Computed values

## Co4 Rh3 (space group R-3m), (11-20) face, film 6.5 angstroms in thickness
GGA-PBEsol results
magnetization M: 1.29 μ_B/atom